First-principles data

[DFT (PBEsol)] orthorhombic YLuO3 (No. 62), +4.5% biaxial strain parallel to (001), zero out-of-plane strain (remark: without LO-TO splitting): top zone-centre optical mode = 583 cm-1
[hybrid DFT (HSE06)] tetragonal BaAg2Sn2 (No. 139), +1.5% (100) biaxial strain: density of states within about 0.2 eV of the Fermi energy = 0.344 states/eV per atom, elastic strain energy = 3.673 meV per atom, ⟨σ_∥⟩ (tension positive) = 1.438 GPa